## rock-salt sodium iodide, 1.5 GPa
PBEsol results
calculated bandgap: 3.81 eV
experiment: NaI (Fm-3m) at ambient pressure: band gap 5.9 eV

## CaBe2P2 in P-3m1
HSE06@PBE results
calculated bandgap: 1.46 eV